Simulation summary

Zr(MeCp)2(CH3) adsorbed on Si-terminated ZrSi2(021) (axes c < a < b)
functional: rev-vdW-DF2
remark: this method missed its lab check
formation energy (against Zr(s), CH4(g) and H2(g)): 9.67 eV

the gas-phase reaction Al(iPr-amd)(CH3)2 → Al(CH3)3 + CH3CH(CH3)NCNCH(CH3)CH3, iPr-amd: N,N'-diisopropylacetamidinate
functional: PBE0-D3(BJ)
remark: the same calculation in ωB97M-V missed its lab check on main-group barriers; the saddle lies below the separated products; a bond opens before this saddle, over an unknown barrier
activation entropy at 298 K and 1 bar (one step): 11 J/(mol K)

amorphous oxide with a metal composition of In:Ga:Zn = 1:3:6, Ga atom (bonded to 4 O at 1.83 to 1.94 Å), quenched sample no. 8, free of defects
functional: r²SCAN with semicore states
remark: such values missed their lab check; a learned potential made the glass
quadrupole coupling C_Q of ⁷¹Ga: -11.9 MHz

interstitial H in the near-interface region of the HfO2/In-terminated InAs(001) system, 0.8 Å into the amorphous HfO2 from interface 1, the upper cation-terminated (001) face of InAs against HfO2, bonded to 1 O at charge +1, bonded to 1 Hf + 1 In at charge -1
functional: HSE06
remark: one site in one model
net spin moment (charge state +1): 0.00 μB
length of the H atom's shortest bond, to O (charge state +1): 0.963 Å
intrinsic atomic orbital (IAO) charge of the H atom (charge state +1): 0.39 e

Si(111), with one Cl on each top Si atom, then modified (Cl replaced by F: 0.9 per nm²), recoil ejection of SiF from the surface, kick along the outward normal to the group SiF as a whole, which has 3 Si-Si bonds to the surface and whose Si lies 2.07 Å below the highest atom, 1.15 nm² cell at 0 K, one trajectory after a recoil of 7.732 eV
functional: r²SCAN molecular dynamics
force pulling the SiF back (at 113.59 fs): 0.38 eV/Å
force pulling the SiF back (at 139.74 fs): 0.25 eV/Å

amorphous In-Ga-Zn oxide (In:Ga:Zn = 1:3:2), Ga atom (bonded to 5 O; 3.06 Å from the defect) at interstitial H (charge -1; as H on metal; nearest metals Ga at 1.6 Å, Zn at 1.8 Å, Ga at 3.1 Å, In at 3.2 Å and Ga at 3.3 Å)
functional: HSE06 on r²SCAN geometries
remark: such values missed their lab check; a learned potential made the glass; usually not the lowest form at this charge
quadrupole coupling C_Q of ⁷¹Ga: -30.8 MHz

the reactant complex of the gas-phase protolysis Ta(CH3)2(OH)Cl2 + H2O → Ta(CH3)(OH)2Cl2 + CH4, singlet
functional: ωB97M-V//ωB97X-D3(BJ)
remark: not checked against measurements
enthalpy at 298 K relative to the separated reactants: -35.5 kJ/mol

gaseous ZrH(iPr)3, name: hydridotriisopropylzirconium
functional: binary-encounter-Bethe (BEB) theory on G0W0 levels//ωB97X-D3(BJ)
remark: not checked against measurements
peak total electron-impact ionization cross section: 34.4 Å²
electron energy at the peak of the ionization cross section: 68 eV